Computed values

SevenNet-l3i5 (machine-learned potential) predicts that BiSbTa$_{10}$ [C2/m] (remark: doubtful: it relaxed to a cell whose proportions differ from the given one's by over 8%) has a V/N of 19.0 Å³ per atom.
PET-OMat-S (machine-learned potential) predicts that LaPd$_2$Sn$_2$ [C2/m] has a V/N of 23.6 Å³ per atom.